Computed values

## FeIrO$_4$ (I4$_1$md, no. 109)
r2SCAN+U results
density: 8.17 g/cm³
E$_{hull}$ (compound itself excluded from the hull): 8 meV per atom
Fermi-level density of states: 0.16 per eV per atom

## Li$_2$CoO$_2$F (P$\bar{3}$m1, no. 164)
r2SCAN+U results
density: 4.31 g/cm³
E$_{hull}$ (compound itself excluded from the hull): 0 meV per atom

## TaV2C (Cmcm)
DFT (r2SCAN) results
density: 10.34 g/cm³
E$_{hull}$ (compound itself excluded from the hull): 59 meV per atom
Fermi-level density of states: 0.36 per eV per atom

## α-MnSe
DFT (r2SCAN) results
density: 5.58 g/cm³
E$_{hull}$ (compound itself excluded from the hull): 40 meV per atom
cohesive energy E$_c$: 3.78 eV atom⁻¹
measured: density 5.35 g/cm³ (cubic), cohesive energy 697.9 kJ/mol (α, 0 K, mass spectrometry)

## LiMg$_3$Ga$_3$ (C2/m, no. 12)
DFT (r2SCAN) results
density: 3.62 g/cm³
E$_{hull}$ (compound itself excluded from the hull): 59 meV per atom
cohesive energy E$_c$: 2.34 eV atom⁻¹
Fermi-level density of states: 0.23 per eV per atom

## β-Sn
r2SCAN+rVV10 results
density: 7.27 g/cm³
cohesive energy E$_c$: 3.39 eV atom⁻¹
Fermi-level density of states: 0.429 per eV per atom
measured: density 7298.4 kg/m³, or 7.2984 g/cm³ (β, 288 K), cohesive energy 303 kJ/mol (atomisation enthalpy)

## TiNbSbO6 (Cc)
DFT (r2SCAN) results
density: 5.35 g/cm³
E$_{hull}$ (compound itself excluded from the hull): 10 meV per atom
cohesive energy E$_c$: 6.05 eV atom⁻¹

## Fe$_5$Co$_2$ (R$\bar{3}$m, no. 166)
DFT (r2SCAN) results
density: 8.21 g/cm³
E$_{hull}$ (compound itself excluded from the hull): -2 meV per atom
cohesive energy E$_c$: 4.82 eV atom⁻¹
Fermi-level density of states: 0.29 per eV per atom

## MgCr$_2$Se$_4$ (Fd$\bar{3}$m, no. 227)
DFT (r2SCAN) results
density: 4.79 g/cm³
E$_{hull}$ (compound itself excluded from the hull): -16 meV per atom
cohesive energy E$_c$: 3.72 eV atom⁻¹

## ZnNi$_3$B$_4$O$_{10}$ (P1, no. 1)
r2SCAN+U results
density: 4.35 g/cm³
E$_{hull}$ (compound itself excluded from the hull): 19 meV per atom

## KTa$_3$O$_8$ (P2$_1$/c, no. 14)
DFT (r2SCAN) results
density: 7.55 g/cm³
E$_{hull}$ (compound itself excluded from the hull): 56 meV per atom
cohesive energy E$_c$: 6.94 eV atom⁻¹

## MgAuIn (F$\bar{4}$3m, no. 216)
DFT (r2SCAN) results
density: 8.31 g/cm³
E$_{hull}$ (compound itself excluded from the hull): -37 meV per atom
cohesive energy E$_c$: 2.97 eV atom⁻¹
Fermi-level density of states: 0.38 per eV per atom